DFT results

AgGa2AsSe2 (space group Cc); r²SCAN+rVV10; formation enthalpy: -0.45 eV/atom
bismuth nickel telluride BiNi2Te2 (space group P63/mmc, #194); r²SCAN+rVV10; net magnetic moment μ: 0.00 μ_B/atom
In4CdSb4Se (space group R3m, #160); the study of doping limits (r²SCAN+rVV10, against HSE06's band edges); n-type dopability limit below the conduction-band minimum (CBM): -0.36 eV; p-type pinning energy relative to the VBM: -0.18 eV; lower of the n-type and p-type doping limits: -0.36 eV
lithium nickel niobium oxide Li5NiNb6O18 (space group P1, #1); r2SCAN; shear modulus: 70 GPa; Young's modulus: 177 GPa